Calculated properties

crystal & symmetry & case & method & remark & result \\
\hline
bare Mo(110) & - & band of the wag of H bonded to Mo and Si (one mode per cell) at the reacting site before the step Cl* + SiH3* → SiH3Cl (earlier: SiH3Cl dissociates at its bond to Cl), 1.1 nm² cell & rev-vdW-DF2 & not checked against measurements & out-of-plane IR intensity per cell 0.2 km/mol \\
grain-boundary diffusion of Cl along the Σ11 (113)[1$\bar{1}$0] symmetric tilt boundary of fcc Rh & - & - & DFT-PBEsol & the same calculation in r2SCAN missed its lab check & ΔE for moving the solute from its most stable bulk Rh site to the segregation site (negative = downhill) -0.79 eV \\
amorphous InZnO_x (In/Zn = 5/1) & - & O atom (bonded to 3 In and 1 Zn; to 2 In and 1 Zn without the defect; 2.93 Å from the defect) at interstitial H (charge -1; as a hydroxyl; nearest metals Zn at 2.4 Å, In at 2.6 Å, In at 2.9 Å, In at 3.0 Å and In at 3.0 Å) & DFT-r2SCAN & such values missed their lab check; a learned potential made the glass; the structure isn't a minimum in HSE06; it may ionize in a larger cell; metals trap two of the electrons, and in HSE06 such forms are almost never as stable as charge +1; includes a lasting rearrangement of the glass & ¹⁷O NMR quadrupolar coupling parameter C_Q 1.91 MHz; quadrupole asymmetry parameter η 0.39 \\
V_Ga near the Si$_{3}$N$_{4}$/Al$_{0.25}$Ga$_{0.75}$N interface on the polar faces of Al$_{0.25}$Ga$_{0.75}$N & - & 5.8 Å deep in Al$_{0.25}$Ga$_{0.75}$N, measured from interface 1 (metal-polar (0001) face of Al$_{0.25}$Ga$_{0.75}$N against Si$_{3}$N$_{4}$), 4 N neighbours & DFT-HSE06 & one site in one model & M$_{tot}$ (spin) for charge state -1 2 μ_B; closest N–N distance across the vacancy at charge -1 3.41 Å; largest atomic Hirshfeld spin population, on N, charge state -1 0.75 μ_B \\
gaseous BMe2(NiPr2) & - & name: (diisopropylamino)dimethylborane & binary-encounter-Bethe (BEB) theory on Hartree-Fock orbitals with an ωB97M-V threshold & this method missed its lab check & maximum total EI cross section 25.4 Å² \\
wurtzite GaN & P63mc & Ru on Ga's site, charge -1, spin 2, about Cs symmetry, nucleus: Ru with 4 N at 2.13 to 2.16 Å, part of the defect and with the most spin & PBEsol on HSE06 geometries & the ground state is unsure & site spin magnetisation (Voronoi-cell integration) 2.767 electrons \\
the transition state of the gas-phase reaction Ru(C2H5)Cp(CO)2 + Si(OH)2(OSiH3)2 → Ru(OSi(OH)(OSiH3)2)Cp(CO)2 + C2H6 & - & singlet path, step 1 of 2; second reactant: a molecular model of a geminal silanol; surface modeled: silica & ωB97X-D3(BJ) & - & H-C bond distance (bond that forms during the reaction) 1.27 Å; Mayer bond order of the H–C bond formed in the reaction 0.50 \\
amorphous InGaO_x (In/Ga = 1/5) & - & Ga atom (bonded to 5 O at 1.83 to 2.05 Å), pristine structure from quench run 7 & DFT-r2SCAN & such values missed their lab check; a learned potential made the glass & nuclear quadrupole coupling constant C_Q of ⁷¹Ga 20.5 MHz; quadrupole asymmetry parameter η 0.59 \\
wurtzite AlN & P6$_{3}$mc & Ga replacing Al next to a N interstitial, charge +2, spin 1/2, about C1 symmetry, nucleus: Ga with 3 N at 1.86 to 1.87 Å, part of the defect, 2.44 Å from the atom with the most spin & PBEsol on HSE06 geometries & - & e²qQ/h for ⁶⁹Ga 103 MHz; site spin magnetisation (Voronoi-cell integration) -0.001 electrons \\
a Ga dangling bond (backed by three N) near the interface of SiO2 on the polar faces of Al0.25Ga0.75N & - & 0.6 Å into the Al0.25Ga0.75N from interface 1, the metal face, (0001), of Al0.25Ga0.75N against SiO2, total charge 0, reaction: among the atoms of Ga-H + H′2, a step that breaks Ga-H and H-H and forms Ga-O and H-H & HISS & one path at one site in one model; a more direct path may be much lower; the H2 is bound to the site; not checked against measurements & E(TS) w.r.t. isolated passivated site (q = 0) + gas-phase H$_{2}$ 0.43 eV \\
ordered In$_{0.125}$Al$_{0.875}$N & Cm & Ir replacing In, ordered compound, μ$_{i}$ set to the pure elements & rev-vdW-DF2 with HSE06 band edges & not checked against measurements & E$_{form}$ (E$_{F}$ at midgap) 3.72 eV; favored charge state for the Fermi level at the gap center 1 e \\
HfO$_{2}$ & Pca2$_{1}$ & C replacing O next to Si replacing Hf, charge +1, at a 4-fold site of O, C1 symmetry, local vibrational mode: the highest of 4, an asymmetric O-C-Si stretch & HSE06 at r²SCAN's lattice & its lab check passed, but had no case like this & harmonic frequency ω 1024 cm⁻¹ \\
amorphous Ga-Zn oxide (Ga:Zn = 1:2) & - & Ga atom (bonded to 4 O; 3.47 Å from the defect) at an O vacancy holding one H (charge +1; as H on metal; the missing O was bonded to 1 Ga and 2 Zn; nearest metals Ga at 1.7 Å, Zn at 2.0 Å, Zn at 2.1 Å, Ga at 3.0 Å and Zn at 3.4 Å) & DFT-r2SCAN & such values missed their lab check; a learned potential made the glass & nuclear quadrupole coupling constant C_Q of ⁷¹Ga 8.4 MHz; quadrupole asymmetry parameter η 0.88 \\
CoSi$_{2}$ & Fm$\bar{3}$m & solute Y atoms, Δμ$_{i}$ ≤ 0 and vacancy E$_{f}$ ≥ 0 as the only bounds on the rich limits, no limits from other compounds & optB86b-vdW on r²SCAN geometries & the same calculation in r2SCAN missed its lab check; this route is in doubt & activation energy for Co-vacancy-mediated diffusion at equilibrium under Co-rich conditions, referenced to the most stable site 5.89 eV; equilibrium activation energy for diffusion by the Co vacancy mechanism, relative to its most stable site (Si-rich limit) 2.54 eV \\
hydroxylated α-cristobalite SiO$_{2}$(101) (4.9 OH/nm², single silanols) & - & etch step (*O)SiF2(CH3) + HCl(g) → *OH + SiClF2(CH3)(g) (HCl breaking the last Si-O back bond), supercell cross-section 1.63 nm² & r²SCAN+rVV10 & not checked against measurements & reactant adsorption energy (negative if bound) -0.35 eV; ΣE(isolated products) − ΣE(isolated reactants) 0.47 eV; energy of reaction from infinitely separated reactants to surface-bound products prior to desorption 0.10 eV; desorption energy E$_{des}$ of the volatile product 0.38 eV \\
amorphous GaZnO_x (Ga/Zn = 1/5) & - & O atom (neighbours Zn at 1.97 Å (which has 4 O), Zn at 2.03 Å (4 O), Zn at 2.03 Å (4 O), Zn at 2.12 Å (4 O); 2.58 Å from the defect) at interstitial H (charge -1; as H on metal; nearest metals Zn at 1.5 Å, Zn at 2.0 Å, Zn at 2.7 Å, Zn at 2.8 Å and Zn at 3.0 Å) & DFT-r2SCAN & such values missed their lab check; a learned potential made the glass; usually not the lowest form at this charge & ¹⁷O NMR quadrupolar coupling parameter C_Q 4.52 MHz; quadrupole asymmetry parameter η 0.28 \\
gaseous TePh2 & - & name: diphenyltellurium & B2GP-PLYP-D3(BJ)//ωB97X-D3(BJ) & not checked against measurements; the ion is at best metastable & adiabatic electron affinity (AEA) -0.04 eV; E(neutral) − E(anion) at the anion's equilibrium geometry 1.34 eV \\
Ia-3 In$_{2}$O$_{3}$ with 4.8×10²⁰ Ta atoms/cm³ occupying 1.56% of the In positions & - & charge-neutral periodic doping, site bonded to 6 oxygen atoms, cell fixed to the undoped r2SCAN lattice, dopant site symmetry 2, no spin-orbit interaction & TASK on r²SCAN geometries & not checked against measurements; another form is close in energy, and other methods may prefer it & Fermi energy referenced to the CBM (RBA, dopant-free host, same electron density) 1.110 eV; D(E$_{F}$) for rigid bands of the pure host at matched electron density 1.6e+21 per eV per cm³ \\
anatase TiO$_{2}$ & - & vanadium replacing Ti, charge -1, spin 1, about C2v symmetry, nucleus: V with 6 O at 1.93 to 2.07 Å, part of the defect and with the most spin & DD-PBE0 on HSE06 geometries & - & site spin magnetisation (Voronoi-cell integration) 1.749 electrons \\
rutile SnO$_{2}$ & P4$_{2}$/mnm & Hg replacing Sn, charge -1, spin 1/2, about C2h symmetry, nucleus: Sn with 6 O at 2.03 to 2.08 Å, 3.74 Å from the atom with the most spin, mean of 4 alike & DD-PBE0 on HSE06 geometries & - & site spin magnetisation (Voronoi-cell integration) 0.001 electrons \\
intermediate of the gas-phase silylation Pt(CH3)2(cod) + SiHCl3 → Pt(SiCl3)(CH3)(cod) + CH4 & - & singlet, whose only reacting bonds are the old Pt-C and the new Pt-Si; cod: 1,5-cyclooctadiene & ωB97M-V//ωB97X-D3(BJ) & not checked against measurements & ΔH(298 K) relative to separated reactants -25.7 kJ/mol \\
aqueous cleavage of the Si-O bond of SiF-O at a corner of the prism Si6O9, on the edge between its two triangles, whose other corners bear H (a cluster model of SiO2) by acid hydrolysis with H3O⁺ & - & associative attack at 1 molar etchant, with 3 more water molecules included explicitly & ωB97M-V/SMD//B3LYP-D4 & this method missed its lab check; a structure keeps a stray imaginary mode; probably too high, as the hydronium must stay beside the bond & ΔG‡ at 25 °C (maximum rise in G from the reactants or any prior minimum) 101.9 kJ/mol; base-10 logarithm of the per-bond Eyring rate in s⁻¹ at 25 °C and an etchant concentration of 1 mol L⁻¹ -5.1; log_10 of the per-bond second-order Eyring rate constant (M⁻¹ s⁻¹) at 25 °C in the dilute limit -5.1 \\
individual Cs atom on a free-standing 1H-TaS$_{2}$ monolayer in which O occupies one S site of the upper S plane & - & adsorption site on approach from below & rev-vdW-DF2 & the same calculation in r2SCAN+rVV10 missed its lab check & vertical displacement from the sheet midplane, upward positive -4.30 Å \\
β-Si$_{3}$N$_{4}$(0001) with NH$_{2}$ and NH coverages of 6.0 and 6.0 nm⁻² & - & band of the bend of CH bonded to two C and Ru (mixed with the C-C stretch of CH bonded to two C and Ru; the highest in wavenumber of 4 such; 2 modes per cell) at the reacting site after the step N-H* + RuCp2 → N-Ru(C5H5)* + CpH, supercell cross-section 1.5 nm² & DFT-PBEsol & not checked against measurements; the product may have lower forms; rough, from few k-points & infrared intensity per cell, sum of the two in-plane polarizations 1.1 km/mol \\
the reaction CH3N(CH3)CH2CH2NCH3* → CH3N(CH3)CH2CHNCH3* + H* on Al-terminated NiAl(100) & - & - & harmonic transition-state theory on optB88-vdW//rev-vdW-DF2 & the same calculation in rev-vdW-DF2 missed its lab check on barriers & log10 of the rate constant of the forward reaction in s⁻¹ at 200 °C 5.8; log10 of the rate constant of the forward reaction in s⁻¹ at 300 °C 7.2; log10 of the rate constant of the forward reaction in s⁻¹ at 400 °C 8.1; log10 k$_{b}$ (s⁻¹ per site, unit coverages) at 300 °C -0.5 \\
the reaction AlCl4* → AlCl3* + Cl* on Al/Cu-terminated η2-CuAl(001) (axes b < c < a) & - & - & optB88-vdW//rev-vdW-DF2 & this method puts whole depositions too far uphill & surface reaction energy ΔE, each adsorbate in its own cell -0.33 eV \\
substitutional Ta on the Ti site at the coherent C54 TiSi$_{2}$(001)/O-terminated α-quartz SiO$_{2}$(0001) interface & - & replacing Ti at a distance of 1.2 Å from the interface plane, one solute per 0.59 nm², 1:1 surface-cell ratio, relative rotation 0.1°, SiO$_{2}$ under -2.9% and -3.4% strain, lattice constants a < b < c & DFT-r2SCAN & not checked against measurements; an idealized interface, with no sites tried inside the SiO2 & bulk-to-segregation-site energy difference for the solute, substitutional in bulk TiSi$_{2}$ as reference (negative = exothermic segregation) 0.51 eV \\
gaseous pyrrole & - & - & binary-encounter-Bethe (BEB) theory on G0W0 levels//ωB97X-D3(BJ) & not checked against measurements & electron collisional ionisation rate coefficient in a Maxwellian plasma with kT_e = 2 eV 5.8e-16 m³/s; electron collisional ionisation rate coefficient in a Maxwellian plasma with kT_e = 3 eV 3.6e-15 m³/s; electron collisional ionisation rate coefficient in a Maxwellian plasma with kT_e = 5 eV 1.9e-14 m³/s; electron collisional ionisation rate coefficient in a Maxwellian plasma with kT_e = 10 eV 8.9e-14 m³/s \\
amorphous In-Ga-Zn-O (In:Ga:Zn = 2:1:2) & - & O atom (bonded to 1 In and 3 Zn; 2.68 Å from the defect) at an O vacancy holding one H (charge +1; as H on metal; the missing O was bonded to 1 In and 3 Zn; nearest metals Zn at 1.9 Å, Zn at 2.3 Å, Zn at 2.5 Å, In at 2.8 Å and Zn at 3.8 Å) & LAK on r²SCAN geometries & such values missed their lab check; a learned potential made the glass & ¹⁷O NMR quadrupolar coupling parameter C_Q 2.70 MHz \\
InGaZnO$_{4}$ (amorphous) & - & O atom (bonded to 1 In, 2 Ga and 1 Zn; 3.14 Å from the defect) at an O vacancy with one H 2.3 Å away (charge +1; as H on metal; the missing O was bonded to 1 In, 1 Ga and 2 Zn; the metals nearest to the vacant site are Ga at 2.0 Å, Zn at 2.2 Å, Zn at 2.4 Å, In at 3.0 Å and Ga at 3.1 Å) & LAK on r²SCAN geometries & such values missed their lab check; a learned potential made the glass; the sign means little, as η is near 1 & ¹⁷O NMR quadrupolar coupling parameter C_Q -1.89 MHz \\
reaction Al(EtCp)(CH3)2* → Al(CH3)2* + (EtCp)* on Al/Ru-terminated RuAl(110) & - & - & RPBE//rev-vdW-DF2 & an adsorbate's ring lies on the surface, and has nearly left its metal; further bonds break past the saddle; the top lies below the separated reactants or products & reaction barrier measured from the adsorbed reactant -0.02 eV \\
silicon (100)-(2×1) with a single bromine on each dimer atom & - & etch step (*Si)2SiBr2 + HBr(g) → (*Si)SiBr3 + *SiH (HBr breaking the Si-Si back bond; once the site has reacted with 1 Br2), 1.18 nm^2 surface supercell & RPBE//r²SCAN+rVV10 & r2SCAN+rVV10 missed its lab check on barriers; a higher saddle may lie on the way; a lower path may exist; includes the strain of a crowded layer; one ligand starts as a bridge to another atom; other bonds change too; the saddle covers only a later part of the step; the saddle covers only part of the step & activation energy of the reverse reaction 1.98 eV \\